Computed values

Compound & System & Functional & Remark & Result \\
\hline
second intermediate in the aqueous cleavage of the Si-N bond of Si(NH2)3-NHSiH3 (a cluster model of silicon nitride) by water (helped by H2PO4⁻) & 3 further explicit waters, etchant at 1 mol/L, associative path; at this point: adduct & B3LYP-D4/C-PCM & - & Si-N distance (bond to the leaving group) 1.737 Å; Si-O distance (new bond) 1.729 Å; angle between the new bond and the bond to the leaving group 93 degrees \\
amorphous In-Ga-Zn oxide (In:Ga:Zn = 1:4:1) & Ga atom (with a share of the trapped electrons; neighbours O at 1.84, 1.86 and 1.92 Å; nearest metal In at 2.59 Å; 2.91 Å from the defect) at an O vacancy holding one H (charge -1; as H on metal; the missing O was bonded to 3 Ga; nearest metals Ga at 1.8 Å, Ga at 2.0 Å, Ga at 2.3 Å, In at 2.8 Å and Ga at 2.9 Å) & LAK ΔSCF on r2SCAN geometries & not checked against measurements; a learned potential made the glass; metals trap two of the electrons, and in HSE06 such forms are almost never as stable as charge +1; includes a lasting rearrangement of the glass; without the cell's charged background, about 0.2 eV higher per unit of positive charge & core-level Ga 2p binding-energy shift (relative to its element's mean in the defect-free film) -0.42 eV \\